Formula & Symmetry & System & Method & Result \\
\hline
orthorhombic TiWCoCu & Pmmm, orthorhombic & +2% axial strain in the [001] direction & HSE06 & lowest zone-center optical phonon frequency (negative if imaginary) 122.6 cm^-1 \\
tetragonal La$_4$Pt$_3$O$_8$ & I4/mmm, tetragonal & with the lattice vectors of La$_4$Ni$_3$O$_8$ & MACE-MPA-0 (machine-learned potential) & lowest zone-center optical phonon frequency (negative if imaginary) -145.1 cm^-1 \\
VIr2Zn & P4/mmm & - & PBEsol & lowest zone-center optical phonon frequency (negative if imaginary) 88.26 cm^-1 \\
tetragonal Rb$_2$NbSeCl$_5$ & I4mm, tetragonal & pressurized to 6 GPa & PBEsol & lowest zone-center optical phonon frequency (negative if imaginary) 49.92 cm^-1 \\
tetragonal PoAlGaTe$_4$ & I-4, tetragonal & - & PBEsol & lowest zone-center optical phonon frequency (negative if imaginary) 62.22 cm^-1; mean high-frequency relative permittivity 14.55; direction-averaged n(0) 3.814 \\
triclinic LaSeO$_3$F & P-1, triclinic & - & SevenNet-0 (machine-learned potential) & lowest zone-center optical phonon frequency (negative if imaginary) 41.39 cm^-1 \\
hexagonal MgLi$_5$ & P-62m, hexagonal & - & SevenNet-0 (machine-learned potential) & lowest zone-center optical phonon frequency (negative if imaginary) 108.5 cm^-1 \\
orthorhombic ordered PbGe$_{0.25}$Sn$_{0.75}$ & Cmm2, orthorhombic & +2.4% axial strain in the [001] direction & PET-MAD-S 1.6 (machine-learned potential) & lowest zone-center optical phonon frequency (negative if imaginary) 24.00 cm^-1 \\